Simulation summary

orthorhombic CaMo2O10Pb3 (Pmm2); HSE; theoretical band gap E_g: 3.07 eV
monoclinic S3Sc6Se2 (C2/m); GGA-PBEsol; incompressibility: 88 GPa